First-principles data

crystal	case	functional	remark	result
bare Cu(111)	reaction Hf(OiPr)4 → C12H27HfO4* + H* (by C-H scission; Hf(OiPr)4 = tetraisopropoxohafnium) at a full inhibitor layer of aniline (bound by aniline → C6H6N* + ½ H2; 5.4 per nm²), 1.48 nm² cell, gas at 10 Pa	transition-state theory on r2SCAN+rVV10	not checked against measurements; a higher saddle may lie on the way; a surface atom is drawn up, over an unknown barrier; an unconfirmed saddle; the inhibitors move aside, over an unknown barrier; with estimated vibrations	Arrhenius activation energy of the reaction from the adsorbed state (250 °C) 2.62 eV; log10 of the prefactor of the reaction from the adsorbed state in s⁻¹ (250 °C) 11.9; log10 of the rate constant of the reaction from the adsorbed state in s⁻¹ (250 °C) -13.3; log10 of the reverse rate constant in s⁻¹ (250 °C) 7.8; log10 of the reaction probability per collision (250 °C) -26.5
amorphous SiO2 with 4.1 OH per nm²	reaction [C2H2N3]* + Hf(NMe2)4 → NMe2* + [C2H2N3]Hf(NMe2)3 (Hf(NMe2)4 = tetrakis(dimethylamido)hafnium) at a full inhibitor layer of 1,2,4-triazole (bound by triazole + OH* → C2H2N3* + H2O; 3.4 per nm²), 1.45 nm² cell, gas at 10 Pa	transition-state theory on r2SCAN+rVV10	not checked against measurements; from a constrained structure, not a true saddle; one patch of a glass that a learned potential made; the slab has a lower form; with estimated vibrations	Arrhenius activation energy of the reaction from the adsorbed state (250 °C) 0.81 eV; log10 of the prefactor of the reaction from the adsorbed state in s⁻¹ (250 °C) 13.1; log10 of the rate constant of the reaction from the adsorbed state in s⁻¹ (250 °C) 5.3; log10 of the reverse rate constant in s⁻¹ (250 °C) -1.5; log10 of the reaction probability per collision (250 °C) -7.0
amorphous Al₂O₃ with 7.2 OH/nm²	reaction [C4H10O3P]* + Mo(cht)(CO)3 → [C4H10O3P]Mo(cht)(CO)2* + CO (Mo(cht)(CO)3 = tricarbonyl(cycloheptatriene)molybdenum) at a full inhibitor layer of butylphosphonic acid (bound by BuPO3H2 + OH* → PC4H10O3* + H2O; 5.4 per nm²), lateral cell area 1.11 nm², under 10 Pa of gas	transition-state theory on HSE06-D3(BJ)//r2SCAN+rVV10	not checked against measurements; a higher saddle may lie on the way; from a constrained structure, not a true saddle; one patch of a glass that a learned potential made; the reference layer relaxed to a lower form; the slab has a lower form; with estimated vibrations	Arrhenius activation energy of the reaction from the adsorbed state (250 °C) 2.96 eV; log10 of the rate constant of the reaction from the adsorbed state in s⁻¹ (250 °C) -16.7; log10 of the reverse rate constant in s⁻¹ (250 °C) 8.8; log10 of the reaction probability per collision (250 °C) -28.8
bare NiAl(110)	reaction [C6H6N]* + MoCl5 → Cl* + [C6H6N]MoCl4 at a full inhibitor layer of aniline (bound by aniline → C6H6N* + ½ H2; 4.3 per nm²), 0.92 nm² cell, gas at 10 Pa	transition-state theory on optB88-vdW//r2SCAN+rVV10	not checked against measurements; a lower path may exist; from a constrained structure, not a true saddle; the adsorbed precursor is ionized, so this holds only at about one per cell; the top may be a constrained point on the way into the layer; with estimated vibrations	Arrhenius activation energy of the reaction from the adsorbed state (400 °C) 2.04 eV; log10 of the rate constant of the reaction from the adsorbed state in s⁻¹ (400 °C) -2.6
clean ruthenium (0001) surface	reaction Ru(EtCp)2 → C14H17Ru* + H* (by C-H scission; Ru(EtCp)2 = bis(ethylcyclopentadienyl)ruthenium) at a full inhibitor layer of C6H6 (bound by C6H6 → C6H6*; 2.5 per nm²), less one molecule per cell,, lateral cell area 1.57 nm², under 10 Pa of gas	transition-state theory on r2SCAN+rVV10	not checked against measurements; the inhibitors move aside, over an unknown barrier; with estimated vibrations	Arrhenius activation energy of the reaction from the adsorbed state (250 °C) 0.71 eV; log10 of the prefactor of the reaction from the adsorbed state in s⁻¹ (250 °C) 12.8; log10 of the rate constant of the reaction from the adsorbed state in s⁻¹ (250 °C) 6.0; log10 of the reverse rate constant in s⁻¹ (250 °C) -1.1; log10 of the reaction probability per collision (250 °C) -4.2
amorphous WO₃ surface bearing 4.1 OH groups per square nanometer, a model of the native oxide on W metal	reaction O-H* + MoOF4 → O-MoOF3* + HF, lateral cell area 1.46 nm², under 10 Pa of gas	transition-state theory on optB88-vdW//r2SCAN+rVV10	r2SCAN+rVV10 missed its lab check on sticking probabilities; an unconfirmed saddle; one patch of a glass that a learned potential made; with estimated vibrations	Arrhenius activation energy of the reaction from the adsorbed state (250 °C) 0.32 eV; log10 of the rate constant of the reaction from the adsorbed state in s⁻¹ (250 °C) 10.0; log10 of the reaction probability per collision (250 °C) -0.2
bare W(110)	reaction [C4H10O3P]H* + HfCp(NMe2)3 → [C4H10O3P]Hf(C5H5)(NMe2)2* + HNMe2 (HfCp(NMe2)3 = (cyclopentadienyl)tris(dimethylamido)hafnium) at a full inhibitor layer of butylphosphonic acid (bound by BuPO3H2 → PC4H10O3* + ½ H2; 5.4 per nm²), less one molecule per cell,, 1.48 nm² cell, gas at 10 Pa	transition-state theory on r2SCAN+rVV10	not checked against measurements; a higher saddle may lie on the way; an unconfirmed saddle; the reference layer relaxed to a lower form; with estimated vibrations	Arrhenius activation energy of the reaction from the adsorbed state (250 °C) 1.23 eV; log10 of the prefactor of the reaction from the adsorbed state in s⁻¹ (250 °C) 8.2; log10 of the rate constant of the reaction from the adsorbed state in s⁻¹ (250 °C) -3.7; log10 of the reaction probability per collision (250 °C) -17.8
TiN(111) with a full monolayer of O at the next-layer N lattice sites and 1/3 ML H bonded to O	reaction O-H* + MoO2Cl2 → O-MoO2Cl* + HCl, lateral cell area 0.93 nm², under 10 Pa of gas	transition-state theory on r2SCAN+rVV10	this method missed its lab check on sticking probabilities; crowded by its periodic images; the adsorbed molecule is an ion; the path was followed in a higher electronic state	Arrhenius activation energy of the reaction from the adsorbed state (250 °C) 0.91 eV; log10 of the prefactor of the reaction from the adsorbed state in s⁻¹ (250 °C) 12.7; log10 of the rate constant of the reaction from the adsorbed state in s⁻¹ (250 °C) 4.0
amorphous HfO₂ with 6.7 OH/nm²	reaction O-H* + Hf(NEtMe)4 → O-Hf(NEtMe)3* + HNEtMe (Hf(NEtMe)4 = tetrakis(ethylmethylamido)hafnium) at a full inhibitor layer of trimethoxy(propyl)silane (bound by Si(nPr)(OMe)3 + H* → SiC5H13O2* + CH4O; 2.5 per nm²), less one molecule per cell,, lateral cell area 1.19 nm², under 10 Pa of gas	transition-state theory on rev-vdW-DF2//r2SCAN+rVV10	not checked against measurements; crowded by its periodic images; one patch of a glass that a learned potential made; with estimated vibrations	Arrhenius activation energy of the reaction from the adsorbed state (250 °C) 1.39 eV; log10 of the rate constant of the reaction from the adsorbed state in s⁻¹ (250 °C) -3.3
hydroxylated m-ZrO₂(-111) with 4.5 bridging OH/nm²	reaction O-H* + Ru(EtCp)2 → O-Ru(EtCp)* + EtCpH (Ru(EtCp)2 = bis(ethylcyclopentadienyl)ruthenium) at a full inhibitor layer of acetylacetone (enol) (bound by Hacac + OH* → C5H7O2* + H2O; 3.0 per nm²), lateral cell area 1.33 nm², under 10 Pa of gas	transition-state theory on rev-vdW-DF2//r2SCAN+rVV10	not checked against measurements; from a constrained structure, not a true saddle; with estimated vibrations	Arrhenius activation energy of the reaction from the adsorbed state (250 °C) 5.49 eV; log10 of the rate constant of the reaction from the adsorbed state in s⁻¹ (250 °C) -40.4; log10 of the reaction probability per collision (250 °C) -53.9
amorphous Si3N4 with 4.3 NH2 and 4.3 NH per nm²	reaction Ru(dmbd)(CO)3 → RuC9H10O3(NH2)* (in which the surface's Si-N bond parts, with what it took from the surface in brackets; Ru(dmbd)(CO)3 = tricarbonyl(2,3-dimethylbutadiene)ruthenium) at a full inhibitor layer of acetic acid (bound by AcOH + NH2* → C2H3O2* + NH3; 4.3 per nm²), 1.16 nm² cell, gas at 10 Pa	transition-state theory on rev-vdW-DF2//r2SCAN+rVV10	not checked against measurements; its edge-sharing tetrahedra may be unusually reactive; one patch of a glass that a learned potential made; the slab has a lower form; with estimated vibrations	Arrhenius activation energy of the reaction from the adsorbed state (250 °C) 1.68 eV; log10 of the rate constant of the reaction from the adsorbed state in s⁻¹ (250 °C) -5.1; log10 of the reverse rate constant in s⁻¹ (250 °C) -1.3; log10 of the reaction probability per collision (250 °C) -18.8
amorphous Ta₂O₅ with 4.7 OH/nm²	reaction O-H* + HfCp2Cl2 → O-Hf(C5H5)2Cl* + HCl (HfCp2Cl2 = dichlorobis(cyclopentadienyl)hafnium), lateral cell area 1.27 nm², under 10 Pa of gas	transition-state theory on ωB97M-V//r2SCAN+rVV10	r2SCAN+rVV10 missed its lab check on sticking probabilities; one patch of a glass that a learned potential made; the slab has a lower form; with estimated vibrations	Arrhenius activation energy of the reaction from the adsorbed state (250 °C) 0.73 eV; log10 of the rate constant of the reaction from the adsorbed state in s⁻¹ (250 °C) 4.4; log10 of the reverse rate constant in s⁻¹ (250 °C) 10.8; log10 of the reaction probability per collision (250 °C) -0.1